## MnIn11W12O48 (Cmmm)
r²SCAN+U results
mean atomic volume: 12.0 Å³/atom